{"compound": "Cs3Rb3Cl3I2Br", "space_group": "Cmm2, no. 35", "method": "PBE", "remark": "doubtful: it includes the strain energy of another functional's geometry", "alloy formation enthalpy from the P4mm parent compounds CsRbClBr and CsRbClI [meV/atom]": 3.572}